Calculated properties

Ag2 Ga4 Sc3 (001) (space group C2/m), thickness t = 21.8 Å by HSE06 => workfunction 4.15 eV
CaScTaIr2, (100) film, about 9 Å thick, with Rh for the outermost Ir by LDA (remark: doubtful) => workfunction 3.09 eV
Cd2 Sm1, (101̄0)-oriented slab, ~9 Å thick, outermost Cd replaced by Ag by PBEsol => workfunction 4.05 eV
Ga3 Nb4 V1 (100) (space group I4/mcm), thickness t = 10.1 Å by HISS => workfunction 4.25 eV
Mo2 Ni1 Ru3 (112̄0) (space group P6̄m2), thickness t = 5.4 Å by r2SCAN (remark: doubtful) => workfunction 4.22 eV
Au4 Pd3 Sc2 (100) (space group C2/m), thickness t = 8.6 Å by BLYP => workfunction 3.03 eV
Au1 Ca2 Pt1 (010) (space group Amm2), thickness t = 5.8 Å by LDA => workfunction 3.35 eV
Ir5 Mg1 Mo4 (101) (space group P4/mmm), thickness t = 11.0 Å by LDA => workfunction 4.23 eV
Ag3 Au2 Pd2 (100) (space group C2/m), thickness t = 8.8 Å by r2SCAN+SOC (remark: doubtful) => workfunction 4.48 eV
Co3 Ir4 Ru1 (110) (space group P4/mmm), thickness t = 3.7 Å by r2SCAN+SOC => workfunction 5.05 eV
Se1 Te1 Zr1 (space group Cm), two-dimensional (2D) nanosheet, number of layers: 2 by r2SCAN+D3(BJ) => workfunction 5.05 eV
molybdenum dinitride (112̄0) (space group P6̄m2), thickness t = 11.5 Å by r2SCAN => workfunction 3.25 eV
In2 Te1 (100) (space group Cmcm), thickness t = 6.5 Å by r2SCAN => workfunction 4.25 eV
ordered Sr₁.₅Ca₀.₅Zn (110) (space group P4/mmm), thickness t = 10.9 Å by HSE06 => workfunction 2.72 eV
C2 Hf3 N3 Zr2 (110) (space group I4mm), thickness t = 9.1 Å by HSE06 => workfunction 2.45 eV
Ca4 Mg1 Sr1 (110) (space group P4/mmm), thickness t = 8.5 Å by r2SCAN => workfunction 2.80 eV
ZrPd2Al5 (space group I4/mmm), (100) surface, 6.1 Å film by HSE06 => workfunction 4.55 eV
Ba1 Cu2 P4 (010) (space group Fddd), thickness t = 10.0 Å by r2SCAN => workfunction 3.70 eV
Co, (0001) film, about 10 Å thick, with Ir for the outermost Co by LDA => workfunction 5.72 eV
Hf2Fe3Sn (space group P63/mmc), (10-10) surface, 13.1 Å film by PBEsol => workfunction 4.03 eV
Ru2 W1 Zn1 (110) (space group Fm3̄m), thickness t = 6.4 Å by vdW-DF3-opt1 => workfunction 4.98 eV
C4 Ta1 W2 Zr1 (010) (space group P2₁/m), thickness t = 6.2 Å by HSE06 => workfunction 3.82 eV
Ir1 Ta8 (110) (space group I4/mmm), thickness t = 6.8 Å by PBEsol => workfunction 4.86 eV
ordered Mg₀.₂Zn₀.₈Pt (110) (space group P4/mmm), thickness t = 8.1 Å by PBEsol => workfunction 4.64 eV